Simulation summary

transition-state theory on ωB97M-V//r2SCAN+rVV10 predicts that the reaction O-H* + O-AlCl2* → (O)2AlCl* + HCl (later ligand exchange; following O-H* + AlCl3 → O-AlCl2* + HCl; the grafted Al is bonded to one O and one OH of the surface) on amorphous SiO2 with 4.1 OH/nm² (surface supercell of 1.45 nm²) (remark: r2SCAN+rVV10 missed its lab check on barriers; one patch of a glass that a learned potential made; the products lie above the transition state) has a log₁₀ of the first-order rate constant for barrier crossing at 100 °C, in s⁻¹ of -3.8, a log₁₀ of the first-order rate constant for barrier crossing at 200 °C, in s⁻¹ of -0.2, a log₁₀ of the first-order rate constant for barrier crossing at 300 °C, in s⁻¹ of 2.2 and a log₁₀ of the first-order rate constant for barrier crossing at 400 °C, in s⁻¹ of 3.9. transition-state theory on HSE06-D3(BJ)//r2SCAN+rVV10 with a CCSD(T) cluster correction gives the reaction GeCl2(g) + H* → GeHCl2* (insertion in a surface bond) at a surface Ge atom next to Ge on H-covered Si(001)-2×1 (2.36 nm² cell) (remark: not checked against measurements) a log10 of the reaction rate per free site (s⁻¹) from the gas phase at 1 Torr and 400 °C of -3.8, a log10 of the reaction rate per free site (s⁻¹) from the gas phase at 1 Torr and 600 °C of -2.6, a log10 of the reaction rate per free site (s⁻¹) from the gas phase at 1 Torr and 800 °C of -1.8, a log10 of the reaction rate per free site (s⁻¹) from the gas phase at 1 Torr and 1000 °C of -1.2, a log10 of the first-order rate constant in s⁻¹ for barrier crossing from the adsorbed state at 400 °C of 3.5 and a log10 of the first-order rate constant in s⁻¹ for barrier crossing from the adsorbed state at 600 °C of 5.6. PBE0-D3(BJ) gives gaseous As(nPr)Cl2 an interatomic distance between the central arsenic atom and the carbon atom of the ligand of 1.960 Å, an interatomic distance between the central arsenic atom and the chlorine atom of the ligand of 2.186 Å, an IAO atomic charge at the As centre of 0.73 e and a QTAIM charge on the central As of 1.19 e. LAK on r2SCAN geometries predicts that an O atom (neighbours Ga at 1.83 Å (which has 3 O), Zn at 1.96 Å (4 O), In at 2.02 Å (5 O); 3.1 Å from the defect) at an O vacancy (charge +1; the missing O was bonded to 1 In, 1 Ga and 1 Zn; nearest metals Ga at 1.9 Å, Zn at 2.3 Å, In at 2.5 Å, Zn at 3.2 Å and In at 3.4 Å) in amorphous InGaZnO4 (remark: a learned potential made the glass; it may ionize in a larger cell; this form is never the stable one in HSE06) has a s-channel spin population in the atom's projector augmented-wave sphere of 0.006 electrons and a n_p↑ − n_p↓ within the atomic PAW sphere of 0.028 electrons. r2SCAN-D4//ωB97X-D3(BJ) predicts that the reaction Ir(SiH3)(CO)4(g) + e⁻ → Ir(SiH3)(CO)3⁺(g) + CO(g) + 2e⁻ (remark: not checked against measurements) has a thermochemical threshold at 0 K of 9.76 eV. optB88-vdW//r2SCAN+rVV10 predicts that the reaction MoO2Cl2 → MoO2Cl2* (between the inhibitors) at a full inhibitor layer of C6H6 (bound by C6H6 → C6H5* + ½ H2; 2.6 per nm²) on clean Mo(110) surface (supercell area of 1.54 nm²) (remark: not checked against measurements; the inhibitors move aside, over an unknown barrier; the top may be a constrained point on the way into the layer) has a transition-state energy relative to the separated reactants of -0.93 eV and an activation barrier from the adsorbed state of 0.54 eV. r2SCAN meta-GGA predicts that N on O's site in amorphous Ga-Zn oxide (Ga:Zn = 2:1) (at an O site originally bonded to Ga at 1.86 Å, Ga at 1.92 Å, Ga at 2.02 Å) (remark: a learned potential made the glass; not checked against measurements, and a related check on crystals missed; a single hole may be bound too weakly; one site in one model; includes a lasting rearrangement of the glass) has an effective correlation energy U_eff of 0.37 eV. a mean-field microkinetic model on r2SCAN+rVV10//rev-vdW-DF2 (worse than guessing on published processes) gives Ru thermal ALD on Ru(0001) with Ru(chd)(CO)3 as the precursor and N2H4 as the co-reactant (doses: 10 Pa for 2 s then 100 Pa for 10 s, with 5 s purges, chd: 1,3-cyclohexadiene) (remark: this model missed its lab check; the model has no sink for the precursor's carbon, so any that stays limits growth; unlimited, CVD-like growth from an endless supply of gas, with solid C favoured) a net growth per cycle (GPC) of Ru at 100 °C of 0.19 atoms/nm², a net growth per cycle (GPC) of Ru at 200 °C of 190 atoms/nm², a net growth per cycle (GPC) of Ru at 300 °C of 25000 atoms/nm² and a net growth per cycle (GPC) of Ru at 400 °C of 120000 atoms/nm². LDA on r2SCAN+rVV10 geometries predicts that the 6-cation-layer brookite TiO2(100) slab in vacuum (indexing cell: 9.2 × 5.4 × 5.1 Å, surface substitution: 3 O by 2 N, substitutions per face: 1 per 28 Å² cell) (remark: not checked against measurements; these methods wrongly put other TiO2 phases below rutile) has an energy relative to the bulk rutile (P42/mnm) phase and free NH3 and H2O at 0 K of 1094.9 meV per cation and an energy of the bulk counterpart above bulk rutile (P42/mnm) of -31.7 meV per cation. CCSD(T)//PBE0-D3(BJ) predicts that the gas-phase reaction SnCl4(NMe3) → SnCl4 + NMe3 (remark: not checked against measurements) has a bond dissociation enthalpy at 298 K of 79.6 kJ/mol. ωB97M-V//ωB97X-D3(BJ) predicts that the gas-phase dissociative ionization e⁻ + SiMe3(NHtBu) → SiMe3⁺ + NHtBu + 2 e⁻ (remark: not checked against measurements) has a thermochemical threshold at 0 K of 10.50 eV. r2SCAN meta-GGA predicts that an O atom (bonded to 4 In; 3.50 Å from the defect) at interstitial H (charge -1; as a hydroxyl; nearest metals Zn at 2.4 Å, In at 2.4 Å, In at 2.8 Å, Zn at 3.0 Å and In at 3.0 Å) in amorphous In-Zn oxide (In:Zn = 1:2) (remark: not checked against measurements; a learned potential made the glass; it may ionize in a larger cell; metals trap two of the electrons, and in HSE06 such forms are almost never as stable as charge +1; without the cell's charged background, about 0.2 eV higher per unit of positive charge; with the core hole its sign may differ) has an initial-state O 1s binding energy relative to the average for oxygen in the defect-free film of 0.34 eV and a ΔE_B(O 1s, initial state) with respect to the same site in the defect-free cell of -0.09 eV. r2SCAN meta-GGA predicts that Rh6Sn5B2 (P-62m, #189) (after r2SCAN structural relaxation) has a G/A (ballistic) across (0001) of 0.346 ×10¹⁵ S/m², a G/A (ballistic) across (10-10) of 0.307 ×10¹⁵ S/m², a G/A (ballistic) across (11-20) of 0.315 ×10¹⁵ S/m² and a G/A (ballistic) across (10-11) of 0.323 ×10¹⁵ S/m². ωB97M-V//PBE0-D3(BJ) gives the gas-phase reaction SeMe(NEt2) → SeMe + NEt2 (remark: not checked against measurements) a bond dissociation enthalpy at 298 K of 191.9 kJ/mol, a reaction Gibbs energy, Δ_rG, at T = 298 K and p = 1 bar of 139 kJ/mol, a reaction Gibbs energy, Δ_rG, at T = 500 K and p = 1 bar of 102 kJ/mol and a reaction Gibbs energy, Δ_rG, at T = 700 K and p = 1 bar of 66 kJ/mol. r2SCAN-D4//PBE0-D3(BJ) gives the gas-phase reaction Ir(thd)(cod) → Ir(cod) + thd (cod: 1,5-cyclooctadiene, thd: 2,2,6,6-tetramethyl-3,5-heptanedionato) (remark: not checked against measurements) a bond dissociation enthalpy at 298 K of 500.9 kJ/mol. B3LYP-D4/C-PCM with no outer waters predicts that aqueous [WOF2(OH)(H2O)2] (distorted octahedral, doublet) has a largest harmonic vibrational wave number ν̃ of 3826 cm^-1. RPBE-D3(0) on r2SCAN+rVV10 geometries predicts that a free-standing porous h-BN monolayer (one six-atom ring missing, 6 edge atoms capped with one H each) interacting with a single NO molecule (remark: r2SCAN+rVV10 missed its lab check on the few such cases measured; the molecule can also react with the sheet) has a physisorption binding energy E_b (negative for a bound state) of -0.130 eV. optB88-vdW//rev-vdW-DF2 predicts that CCHOH* dissociation to CCHO* + H* at the (111) surface of iridium (remark: not checked against measurements) has a reaction energy relative to isolated adsorbed species, without coadsorbate interactions of 0.21 eV. r2SCAN with spin–orbit coupling + Boltzmann transport with a constant mean free path predicts that Zr2Ni2In (P4/mbm, #127) (after r2SCAN structural relaxation) (remark: not checked against measurements) has a transverse orbital magnetoresistance ratio averaged over three axes for field times mean free path of 100 T nm of 2.3 %, a transverse orbital magnetoresistance ratio averaged over three axes for field times mean free path of 1000 T nm of 47 %, an orbital magnetoresistance with field parallel to current (average of three axes, B times mean free path = 100 T nm) of 0.76 % and an orbital magnetoresistance with field parallel to current (average of three axes, B times mean free path = 1000 T nm) of 16 %. r2SCAN meta-GGA predicts that the N(O)–H(i) center in α-Al2O3 (R-3c, #167) (charge-state-specific ground-state geometry) (remark: the pair may not be bound; not checked against measurements) has a lowest principal value of the defect elastic dipole, q = -2, Fermi energy at the valence-band maximum (expansion positive) of -6.7 eV, an intermediate principal value of the elastic dipole tensor (positive = expansive) for charge state -2, Fermi level at the VBM of 24.7 eV and a P_max(q = -2, E_F = E_VBM), largest eigenvalue of the elastic dipole tensor (positive = expansion) of 28.5 eV. transition-state theory on rev-vdW-DF2//r2SCAN+rVV10 gives the reaction Mo(CO)6 → Mo(CO)5* + CO at a full inhibitor layer of benzenethiol (bound by PhSH + NH2* → C6H5S* + NH3; 3.4 per nm²), less one molecule per cell, on amorphous Si3N4 with 4.3 NH2 and 4.3 NH per 100 Å² of surface (1.16 nm² surface unit cell, gas-phase pressure of 10 Pa) (remark: not checked against measurements; an unconfirmed saddle; its edge-sharing tetrahedra may be unusually reactive; one patch of a glass that a learned potential made; the slab has a lower form; with estimated vibrations) an Arrhenius activation energy of the reaction from the adsorbed state at 250 °C of 1.41 eV, a base-10 logarithm of the unimolecular rate constant from the adsorbed state in s⁻¹ at 250 °C of -1.8, a log k_b (base 10, backward reaction, s⁻¹) at 250 °C of 4.2 and a log10 of the reactive sticking probability at 250 °C of -15.5. B3LYP-D4/C-PCM gives the third transition state in the aqueous cleavage of the Si-O bond of Si(OH)2F-OSiH3 (a cluster model of SiO2) by water (helped by NH4⁺) (3 further explicit waters, etchant at 1 mol/L, associative path; at this point: H transfer) a Si–O distance to the leaving group of 1.851 Å and a magnitude of the imaginary vibrational frequency of 179 cm^-1. PBE0-D3(BJ)//ωB97X-D3(BJ) gives dissociative electron ionisation of an isolated AlOI molecule giving neutral AlI, O⁺ and 2 outgoing electrons (remark: not checked against measurements) a thermochemical threshold at 0 K of 18.08 eV. HSE06 band edges on the r2SCAN+rVV10 line-up gives (111)-oriented polar orthorhombic Hf0.5Zr0.5O2 (space group Pca2_1) between short-circuited (0001)-oriented ruthenium electrodes (6 cation planes thick, ordered alloy, hcp Ru strained to fit the film, abrupt single-domain model, polarization counted from cubic fluorite, with Si in place of all the outermost cations at its top interface, polarized away from the top interface) (remark: this method missed its lab check; the film became distorted at an interface) an electron Schottky barrier height with polarization pointing away from the interface of 2.12 eV, a conduction-band offset from the electrode Fermi level (P toward the interface) of 2.40 eV, a φ_Bp at the interface where P points from the electrode into the film of 3.54 eV and a φ_Bp at the interface where P points from the film into the electrode of 3.25 eV.